r2SCAN gives Al2AuZr (No. 63) an elastic constant (C11) of 211 GPa, an elastic constant (C12) of 99.4 GPa, an elastic constant (C13) of 105 GPa, an elastic constant (C22) of 220 GPa, an elastic constant (C23) of 73.7 GPa and an elastic constant (C33) of 192 GPa.
r2SCAN gives Ga2Rh2Mg3 (No. 166) (remark: metallic, and in good metals electrons carry most of the heat) a bulk over shear modulus of 2.46, a longitudinal sound speed of 4.82 km/s, a transverse sound speed of 2.47 km/s, a mean sound speed of 2.77 km/s, a Debye temperature of 325 K and a minimum lattice thermal conductivity of 0.84 W/(m K).
r2SCAN gives AgPd3S (No. 28) a mean Bader basin volume (Pd) of 17.7 Å³, a mean Bader basin volume (Ag) of 19.5 Å³ and a mean Bader basin volume (S) of 14.9 Å³.
r2SCAN+rVV10 gives CuCe2RbS4 (No. 63) a computed band gap of 0.27 eV.
r2SCAN predicts that PtSmGe (No. 62) has a formation energy of -1.20 eV/atom.
r2SCAN gives Eu3Ba2Si7 (No. 189) an electrons per atom (filled shells, Si 3p) of 3.0 and a band centre from the Fermi level (filled shells, Si 3p) of -3.01 eV.
HSE06 gives Fe2TlS3 (No. 11) a computed band gap of 2.29 eV.
r2SCAN gives Rh3Sr2Sb4 (No. 69) a magnetisation of 0.038 T and a spin polarisation at Fermi level of 37 %.